Computed values

Zr2IrZn (P21/m, no. 11) by r2SCAN → V/N 18.7 A^3/atom